DFT results

Q: What does HSE06+D3(BJ) give for HfSnSSe₃ [Pm] (remark: doubtful: it includes the strain energy of another functional's geometry)?
A: The formation energy per atom is -1.0 eV/atom.

Q: What does optB88-vdW give for Ca₂Li₈AsP₃ [Pm] (remark: doubtful: it includes the strain energy of another functional's geometry)?
A: The formation energy per atom is -0.9 eV/atom.

Task: estimate the GGA-PBEsol result for Sr₂Pd₂Ga [Fdd2].
Answer: formation energy per atom -0.7 eV/atom

Task: estimate the r²SCAN result for Gd₂Pd₆In [P3̄m1].
Answer: formation energy per atom -0.7 eV/atom

Task: estimate the rev-vdW-DF2 result for YLuCl₂Br₄ [C2].
Answer: formation energy per atom -2.2 eV/atom

Q: What does TPSS give for Bi2Sb4O8BrCl [I4/mmm]?
A: The formation energy per atom is -1.3 eV/atom.

Q: What does MS-B86bl give for Pb₃Sn₃Se₂Te₄ [C2/m] (remark: doubtful: it includes the strain energy of another functional's geometry)?
A: The formation energy per atom is -0.3 eV/atom.

Q: What does r2SCAN+D3(BJ) give for K₂CN₂ [C2/m]?
A: The formation energy per atom is -0.7 eV/atom.